Simulation summary

K6Au2PbO2 in Fd-3m; HSE06; calculated band gap 0.22 eV
AcNiF6 in P-1; r2SCAN+U; calculated band gap 1.27 eV
Tl3In2AlSe6 in I4/mcm; r2SCAN+rVV10; calculated band gap 0.88 eV
MgSnO2(OH)2 in C2/m; r2SCAN+rVV10; calculated band gap 3.71 eV
Mg3Cr2F12 in P2_12_12; r²SCAN; calculated band gap 2.78 eV
KSrAuTe in P4/mmm; HSE06; calculated band gap 2.37 eV
BiInO3 in R3c; HSE06; calculated band gap 4.26 eV
OsAsP in P2_12_12_1; HSE06; calculated band gap 1.32 eV
Cs3NaSe in Pm-3m; G0W0 with spin-orbit coupling; calculated band gap 1.13 eV
NaCd2AlO4 in Pmn2_1; HSE06; calculated band gap 2.96 eV
LiMg14InS16 in I4/mmm; HSE06; calculated band gap 3.04 eV
Cd4(SH)S3Cl in P21/m; HSE06; calculated band gap 2.60 eV
Cs4AuI3 in P4/mmm; HSE06; calculated band gap 3.49 eV
BaGaAsO in Cmcm; HSE06; calculated band gap 0.88 eV
CuMg30AlO32 in P4/mmm; HSE06; calculated band gap 3.57 eV
TaVO5 in Pnma, start: r²SCAN; GW (G₀W₀@r2SCAN); calculated band gap 4.27 eV